La8AsP3Te4 (R-3m, no. 166), V_La^× (next to 3 P and 3 Te), 32-atom cell, from the pure elements by GGA-PBEsol => formation energy E_f 3.9 eV
Pd6PtRh (P4/mmm, no. 123), V_Rh^×, 32-atom cell, from the pure elements by r²SCAN => formation energy E_f 0.9 eV